Computed values

crystal  case  method  remark  d(Hf–N) of the reacting pair at the TS [Å]  d(Hf–C) of the reacting pair at the TS [Å]  d(C–Cu) of the reacting pair at the TS [Å]
bare Cu(111)  reaction [C5H4N]* + HfCp2Me2 → Me* + [C5H4N]Hf(C5H5)2Me* (HfCp2Me2 = bis(cyclopentadienyl)dimethylhafnium) at a full inhibitor layer of pyridine (bound by pyridine → C5H4N* + ½ H2; 4.7 per nm²), less one molecule per cell,, 1.48 nm² cell  r2SCAN+rVV10  an unconfirmed saddle  2.38  2.62  2.30